Computed values

When perovskite SrHfO3 with 2 Al for Hf and 1 O vacancy in 8 formula units (lowest arrangement found, stress-free, space group Amm2, pseudocubic axes a ≤ b ≤ c) is calculated with r2SCAN+rVV10 (remark: not checked against measurements; includes local shifts around the defects), the average polar displacement of Hf along a is 0.004 Å, the average polar shift of Hf in the b direction is 0.004 Å, the mean polar off-centring of hafnium along the c axis is 0.000 Å and the P_ionic from formal oxidation states is 0.5 μC/cm².
We ran LDA on perovskite SrHfO3 with 2 substitutional Y_Sr and 1 V_Sr in 8 formula units (lowest arrangement found, stress-free, space group Pm, pseudocubic axes a ≤ b ≤ c) (remark: not checked against measurements; includes local shifts around the defects) and found that its average polar displacement of Hf along a is 0.035 Å, its average polar shift of Hf in the b direction is 0.000 Å, its mean polar off-centring of hafnium along the c axis is 0.037 Å and its P_ionic from formal oxidation states is 12.7 μC/cm².
When perovskite SrHfO3 with 4 Ba for Sr in 8 formula units (one quasi-random cell, stress-free, space group Pmm2, pseudocubic axes a ≤ b ≤ c) is calculated with LDA (remark: not checked against measurements; includes local shifts around the defects), the average polar displacement of Hf along a is 0.000 Å, the average polar shift of Hf in the b direction is 0.000 Å, the mean polar off-centring of hafnium along the c axis is 0.001 Å and the P_ionic from formal oxidation states is 0.3 μC/cm².
When (N, F) co-doped SrHfO3 perovskite (1 N and 1 F on O sites per 8 f.u.) (lowest arrangement found, stress-free, space group P1, pseudocubic axes a ≤ b ≤ c) is calculated with r2SCAN+rVV10 (remark: not checked against measurements; includes local shifts around the defects), the average polar displacement of Hf along a is 0.008 Å, the average polar shift of Hf in the b direction is 0.008 Å, the mean polar off-centring of hafnium along the c axis is 0.001 Å and the P_ionic from formal oxidation states is 1.4 μC/cm².
We ran PBEsol on perovskite SrHfO3 with 1 Hf replaced by Nb and 1 O by N in a supercell of 8 formula units (lowest arrangement found, stress-free, space group P1, pseudocubic axes a ≤ b ≤ c) (remark: not checked against measurements; includes local shifts around the defects) and found that its average polar displacement of Hf along a is 0.003 Å, its average polar shift of Hf in the b direction is 0.002 Å and its mean polar off-centring of hafnium along the c axis is 0.014 Å.
We ran LDA on perovskite SrHfO3 with 1 Hf replaced by Sc and 1 O by F in a supercell of 8 formula units (lowest arrangement found, stress-free, space group P1, pseudocubic axes a ≤ b ≤ c) (remark: not checked against measurements; includes local shifts around the defects) and found that its average polar displacement of Hf along a is 0.019 Å, its average polar shift of Hf in the b direction is 0.001 Å, its mean polar off-centring of hafnium along the c axis is 0.005 Å and its P_ionic from formal oxidation states is 1.6 μC/cm².
We ran LDA on perovskite SrHfO3 with 1 Hf replaced by Ga and 1 O by F in a supercell of 8 formula units (lowest arrangement found, stress-free, space group P1, pseudocubic axes a ≤ b ≤ c) (remark: not checked against measurements; includes local shifts around the defects) and found that its average polar displacement of Hf along a is 0.001 Å, its average polar shift of Hf in the b direction is 0.005 Å, its mean polar off-centring of hafnium along the c axis is 0.021 Å and its P_ionic from formal oxidation states is 1.3 μC/cm².